Simulation summary

BaPdZnAs<sub>2</sub> (C2/m) was studied in PBE, where its minimum first-shell distance around As equals 2.550 Å and its longest center-to-vertex distance in the As coordination polyhedron equals 2.631 Å.

Ga6AsSb5 (Cm) was studied in r2SCAN, where its minimum first-shell distance around As equals 2.489 Å and its longest center-to-vertex distance in the As coordination polyhedron equals 2.543 Å.

Within PBEsol, AlIn<sub>2</sub>Ga<sub>3</sub>As<sub>6</sub> (Cm) is found to have a minimum first-shell distance around As of 2.427 Å and a longest center-to-vertex distance in the As coordination polyhedron of 2.618 Å.

Within PBEsol, Ga<sub>4</sub>PAs<sub>3</sub> (Pc) is found to have a minimum first-shell distance around As of 2.429 Å and a longest center-to-vertex distance in the As coordination polyhedron of 2.463 Å.

Al4AsPSb2 (Pm) was studied in PBE, where its minimum first-shell distance around As equals 2.479 Å and its longest center-to-vertex distance in the As coordination polyhedron equals 2.518 Å.

Within PBEsol, NbMo<sub>3</sub>As<sub>4</sub> (Pm) is found to have a minimum first-shell distance around As of 2.500 Å and a longest center-to-vertex distance in the As coordination polyhedron of 2.975 Å.

Within PBEsol, InGaAs<sub>2</sub> (Cm) is found to have a minimum first-shell distance around As of 2.448 Å and a longest center-to-vertex distance in the As coordination polyhedron of 2.637 Å.

Within PBE, Ga<sub>5</sub>As<sub>3</sub>Sb<sub>2</sub> (Cm) is found to have a minimum first-shell distance around As of 2.496 Å and a longest center-to-vertex distance in the As coordination polyhedron of 2.534 Å.